DFT results

Calculations on the (Zn_Ga–As_Ga) defect complex in gallium(III) arsenide (charge +1, atom: As with 4 As at 2.47 to 2.49 Å, part of the defect) with DFT (r2SCAN) yield a net Bader charge on As in the ground state of 0.07 e and a Bader charge difference Δq of As (defective minus pristine crystal) of 0.74 e.